Computed values

According to PET-MAD-S 1.6+D3(BJ) (machine-learned potential), FrMgI3 in P63/mmc has an atomic volume of 40.9 Å^3/atom.